Computed values

Calculations on a Ga dangling bond (backed by three N) with added F near the interface of SiO2 on the polar faces of GaN (depth 0.6 Å in the GaN, Ga-polar (0001) face against SiO2, interface 1) with r²SCAN (remark: one site in one model; shallow levels aren't counted; a lower structure may be missing) yield a thermodynamically stable charge state for all Fermi levels in the GaN gap of 0.00 e.